Calculated properties

## a-InGaZnO4, In atom (with a share of the trapped electrons; neighbours O at 2.13, 2.15 and 2.18 Å; nearest metal Ga at 2.95 Å; 4.61 Å from the defect) at interstitial H (charge -1; as a hydroxyl; nearest metals Ga at 2.2 Å, Ga at 2.5 Å, Ga at 2.7 Å, Zn at 2.8 Å and In at 3.0 Å)
DFT-r2SCAN results
remark: a learned potential made the glass; metals trap two of the electrons, and in HSE06 such forms are almost never as stable as charge +1; includes a lasting rearrangement of the glass
increase in s-electron count within the atomic sphere relative to the same atom without the defect: 0.13

## amorphous SiO2 with 4.1 OH per nm², carrying the product of O-H* + Mo(C6H6)2 → O-Mo(C6H6)(C6H6·H)*, reaction Mo(C6H6)(C6H6·H)* + H2 → MoH(C6H6)(C6H6·H)* + H* (with that H on an atom that held the fragment, and then MoC12H14 leaves to the gas), 1.45 nm² cell
HSE06-D3(BJ)//r2SCAN+rVV10 results
remark: not checked against measurements; a lower path may exist; one patch of a glass that a learned potential made; the precursor's own reaction is doubtful; the slab has a lower form
barrier height measured from the adsorbed state: 0.66 eV
ETS − E(separated reactants): 0.55 eV